{"compound": "monoclinic ZrTiSi₂ (zirconium titanium silicide)", "space_group": "P2₁/m", "system": "(010) slab, 3.7-Å-thick slab", "method": "PBEsol", "mean nearest-neighbor separation [angstrom]": 2.519, "z_max − z_min of the slab's atomic positions [angstrom]": 2.081, "separation of the closest pair of atoms [angstrom]": 2.378}
{"compound": "orthorhombic LaNiZnSi (lanthanum nickel zinc silicide)", "space_group": "Cmmm", "method": "PBE", "cell parameter a [angstrom]": 4.160, "b-axis lattice constant [angstrom]": 16.94, "lattice parameter c [angstrom]": 4.336, "mass density [g/cc]": 6.327, "mean nearest-neighbor separation [angstrom]": 2.555, "separation of the closest pair of atoms [angstrom]": 2.291}
{"compound": "Janus PtSSe", "space_group": "P3m1", "system": "2D form, 1L", "method": "LDA", "remark": "doubtful: it includes the strain energy of another functional's geometry", "formation energy per atom [eV/atom]": -0.37}
{"compound": "tetragonal Ti₄AlSi₃ (titanium aluminum silicide)", "space_group": "I4/mmm", "system": "As replacing Si (AsSi) (next to 2 Al, 2 Si and 8 Ti), substituted fraction x = 1/12", "method": "PBEsol", "cell parameter a [angstrom]": 5.469, "lattice parameter c [angstrom]": 7.716, "average distance from the impurity site to the 12 nearest atoms [angstrom]": 2.762, "relative change in mean atomic volume [%]": 0.628}
{"compound": "zincblende iron mononitride", "space_group": "F-43m", "method": "LDA", "density of states N(E) averaged over approximately E_F ± 0.2 eV [states/eV per atom]": 0.634, "mean Fermi velocity ⟨v_F⟩ [10⁵ m/s]": 3.770}
{"compound": "orthorhombic iron orthovanadate", "space_group": "Cmcm", "system": "Mo replacing vanadium (Mo_V), substituted fraction x = 1/6", "method": "PBE", "remark": "not the ground state", "total spin magnetic moment of the cell [μB]": 29, "highest spin moment of any atom [μB]": 3.923}
{"compound": "trigonal GaAlP₂ (gallium aluminum phosphide)", "space_group": "P3m1", "system": "neutral Al vacancy (VAl) (site 3 of 3), relative to the pure elements, supercell of 36 atoms", "method": "PBEsol", "ΔE_f [eV]": 4.92}
{"compound": "B1 titanium(IV) carbide", "system": "(001) slab, 10.8-Å-thick slab", "experiment": "TiC (Fm-3m): mean surface energy = 1.19 J/m² (face)", "method": "MEAM (force field)", "surface energy per unit area [J m⁻²]": 2.97}
{"compound": "tetragonal GaBAs₂", "space_group": "P-4m2", "system": "Te replacing B (TeB), substituted fraction x = 1/8", "method": "PBE", "cell parameter a [angstrom]": 3.826, "lattice parameter c [angstrom]": 5.379, "average distance from the impurity site to the 4 nearest atoms [angstrom]": 2.784, "relative change in mean atomic volume [%]": 5.799}
{"compound": "alpha-titanous chloride", "system": "2D form, 1L", "method": "LDA", "highest spin moment of any atom [μB]": 0.720}
{"compound": "Fe3Co3O8", "space_group": "R-3m", "system": "neutral Co vacancy (6-fold site), 28-atom cell", "method": "PBEsol", "average outward displacement of the defect's nearest neighbors [angstrom]": 0.191, "maximum host-atom displacement [angstrom]": 0.198}
{"compound": "tetragonal VNbO₄ (vanadium niobium oxide)", "space_group": "I4₁md", "method": "PBEsol", "density of states N(E) averaged over approximately E_F ± 0.4 eV [states/eV per atom]": 0.407, "spin polarization near the Fermi level [%]": 76.11, "highest spin moment of any atom [μB]": 1.285}
{"compound": "hexagonal NbMoS₄ (niobium molybdenum sulfide)", "space_group": "P-6m2", "system": "N replacing S (NS) (next to 3 Nb), substituted fraction x = 1/16", "method": "PET-OMat-S (machine-learned potential)", "remark": "doubtful: it includes the strain energy of another functional's geometry", "substitution energy E_sub [eV]": 1.14}
{"compound": "Pt3SSe5", "system": "neutral Pt-on-Se antisite (site 3 of 5) in a sheet, 27-atom cell, from the pure elements", "method": "r²SCAN", "remark": "doubtful: it includes the strain energy of another functional's geometry", "ΔE_f [eV]": 1.97}
{"compound": "t-zirconium(IV) oxide", "system": "(101) slab, 11.8-Å-thick slab", "experiment": "ZrO2 (tetragonal, P42/nmc): mean surface energy = 0.9 J/m² (powder, nanostructure, surface enthalpy, nanocrystalline, area from XRD crystallite size, oxide melt solution calorimetry)", "method": "LDA", "remark": "doubtful: it includes the strain energy of another functional's geometry", "surface energy per unit area [J m⁻²]": 1.51}
{"compound": "orthorhombic W₂MoSi₆ (tungsten molybdenum silicide)", "space_group": "Fmmm", "method": "PBEsol", "lowest q = 0 optical phonon frequency ν_opt (minus sign if imaginary) [cm^-1]": 138.4}
{"compound": "Cd4Mg2S3Se3", "space_group": "P-3m1", "system": "Br substituting for S (next to 6 Mg), 1 in 9", "method": "revTPSS", "remark": "doubtful: it includes the strain energy of another functional's geometry", "substitution energy E_sub [eV]": 0.11}
{"compound": "tetragonal LaAgSb₂ (lanthanum silver antimonide)", "space_group": "P4/nmm", "system": "neutral Ag vacancy (VAg), relative to the pure elements, supercell of 32 atoms", "method": "vdW-DF2", "remark": "doubtful: it includes the strain energy of another functional's geometry", "ΔE_f [eV]": 0.12}
{"compound": "cubic columbium", "space_group": "Im-3m", "system": "(110) slab, 4.7-Å-thick slab", "experiment": "Nb (Im-3m): mean surface energy = 2.21 J/m² (at melting point, in vacuum, zero creep)", "method": "EAM (force field)", "surface energy per unit area [J m⁻²]": 1.96}
{"compound": "LaTaO4", "space_group": "Cmc21", "system": "(010) surface, 14.7 Å film", "method": "PBE", "calculated direct band gap [eV]": 3.324}
{"compound": "orthorhombic germanium(II) sulfide", "system": "2D form, 1L", "method": "rev-vdW-DF2", "formation energy per atom [eV/atom]": -0.27}
{"compound": "NbW2S6", "space_group": "Cm", "system": "sheet, 1 layer", "method": "PBE+D3(BJ)", "workfunction [eV]": 5.85}
{"compound": "orthorhombic Cd₃SSeTe", "space_group": "Imm2", "system": "(010) slab, 8.8-Å-thick slab", "method": "PBE+D3", "calculated band-gap energy [eV]": 1.33}
{"compound": "trigonal Au₃Cu₂BiIn₂Sn", "space_group": "P3m1", "method": "LDA", "formation energy per atom [eV/atom]": 0.08}
{"compound": "rhombohedral Mg₂CdZn₃O₆ (magnesium cadmium zinc oxide)", "space_group": "R3", "method": "PBEsol", "m_e* [m_0]": 0.20}
{"compound": "orthorhombic thallium monofluoride", "space_group": "Pbcm", "system": "2D form, 3-layer-thick film", "method": "HSE06@PBE", "electron affinity [eV]": 2.47}
{"compound": "rocksalt lead monotelluride", "space_group": "Fm-3m", "system": "In replacing Pb (InPb), substituted fraction x = 1/16", "method": "HSE06", "total spin magnetic moment of the cell [μB]": 1, "highest spin moment of any atom [μB]": 0.222}
{"compound": "15R-carborundum", "space_group": "R3m", "experiment": "a = 3.08, c = 37.82 Å (15R)", "method": "PBEsol", "cell parameter a [angstrom]": 3.084, "lattice parameter c [angstrom]": 37.84}
{"compound": "rhombohedral CdNiO₂ (cadmium nickel oxide)", "space_group": "R-3m", "system": "neutral Ni vacancy (VNi), simulation box of 32 atoms", "method": "PBEsol", "remark": "doubtful: the moment doesn't fit the electron count, so bands are partly filled on this k-mesh", "calculated HOMO-LUMO energy gap ΔE_HL [eV]": 0.000}
{"compound": "monoclinic Ge₃SiO₈", "space_group": "C2", "system": "In replacing Ge (InGe) (site 2 of 2), substituted fraction x = 1/6", "method": "r²SCAN", "total spin magnetic moment of the cell [μB]": 1, "highest spin moment of any atom [μB]": 0.294}
{"compound": "Li4CaN2", "space_group": "I41/amd", "method": "PBEsol", "cell parameter a [angstrom]": 3.738, "lattice parameter c [angstrom]": 25.31, "mass density [g/cc]": 1.800, "mean nearest-neighbor separation [angstrom]": 2.017, "separation of the closest pair of atoms [angstrom]": 1.870}
{"compound": "hexagonal Pd₆GeSi₂", "space_group": "P-62m", "method": "r²SCAN", "density of states N(E) averaged over approximately E_F ± 0.2 eV [states/eV per atom]": 0.225}